Ba7 O16 Ti1 [No. 8]; GGA-PBEsol; density: 5.49 g/cm³; energy above competing phases: 131 meV/atom
O5 Pb3 Ti1 [No. 4]; HSE06 hybrid DFT; theoretical least direct gap: 3.79 eV
1T-TiSeS; r²SCAN+rVV10; energy of formation: -1.4 eV per atom
TiWAl6 [P4/mmm], (111) surface; r2SCAN meta-GGA; surface energy: 1.7 J/m²